rhombohedral NiS
functional: r2SCAN+rVV10
remark: the magnetic order is undecided
net magnetic moment μ: 0.00 μB per atom

LiCoTaS3 (P3m1)
functional: r2SCAN+rVV10
largest atom-resolved magnetic moment: 2.02 μ_B
magnetization: 0.00 T
energy of the lowest non-ferromagnetic order relative to the ferromagnetic state: -162 meV per magnetic atom

TaF (P42/m)
functional: r²SCAN
net magnetic moment μ: 0.00 μB per atom

monoclinic CrNbP3 (No. 11)
functional: r2SCAN+rVV10
volume: 15.2 Å³ per atom

rhombohedral As2MgSe6Zr (No. 146)
functional: r2SCAN+rVV10
formation energy per atom: -0.69 eV per atom

Cu3AlTe4 (I-42m), (114) surface
functional: r2SCAN+rVV10
surface energy γ: 0.55 J m⁻²

CoPd9Tl2As2 (Cmm2)
functional: GGA-PBEsol
bulk modulus B: 165 GPa

K5Fe7O13 (F23)
functional: r2SCAN+U
volume: 18.3 Å³ per atom

tetragonal Co2ScSn (No. 139)
functional: r²SCAN
shear modulus μ: 85 GPa
modulus of elasticity in tension: 208 GPa

Ni2CuSi2 (R-3m)
functional: r²SCAN
crystallographic density D_x: 7.04 g/cm^3
formation energy with respect to competing phases: 209 meV atom⁻¹
cohesion energy: 4.68 eV per atom
DOS at E_F: 0.24 per eV per atom

Sr2Zn4Mn2As2Te5 (I-4m2)
functional: r2SCAN+rVV10
bulk modulus B: 50 GPa

orthorhombic CuO3Y (No. 62)
functional: r2SCAN+U
bulk modulus B: 141 GPa

triclinic LaO6TiV (No. 2), spin polarization neglected
functional: r²SCAN
volume: 14.1 Å³ per atom

Mg2MoSe3 (P1)
functional: r2SCAN+rVV10
formation energy per atom: -1.14 eV per atom

rhombohedral P3Ru2Ti (No. 166)
functional: r2SCAN+rVV10
net magnetic moment μ: 0.00 μB per atom

orthorhombic Cs2KO6Os (No. 42)
functional: HSE
formation energy per atom: -1.19 eV per atom

rhombohedral Co2Cu3 (No. 166), double counting: fixed, bands: r2scan, kelvin: 300
functional: r2SCAN+DMFT at 300 K with a fixed double counting
smaller of the magnetic-ion shares of the valence and conduction band edge states in DMFT, taken as 0 when no gap exists or a wide band sets it: 0.00 %

rhombohedral Ca6LiNi3O12 (No. 155)
functional: r²SCAN
shear modulus μ: 73 GPa
modulus of elasticity in tension: 185 GPa

tetragonal Al2CuMn (No. 123)
functional: r²SCAN
volume: 13.4 Å³ per atom

(103) triclinic Al5Be4Ni3O16 surface (No. 1)
functional: r²SCAN
remark: may be polar
surface energy γ: 2.02 J m⁻²

orthorhombic Rh2RuTe6 (No. 58)
functional: r2SCAN+rVV10
crystallographic density D_x: 8.41 g/cm^3
formation energy with respect to competing phases: 44 meV atom⁻¹
cohesion energy: 4.12 eV per atom
DOS at E_F: 0.58 per eV per atom

LiBC (P-6m2), (0001) surface
functional: r²SCAN
WF: 1.86 eV

tetragonal AlBMnO5 (No. 129)
functional: r2SCAN+U
crystallographic density D_x: 3.47 g/cm^3
formation energy with respect to competing phases: 296 meV atom⁻¹

orthorhombic AlCoO3 (No. 70), spin polarization neglected
functional: r2SCAN+U
formation energy per atom: -2.22 eV per atom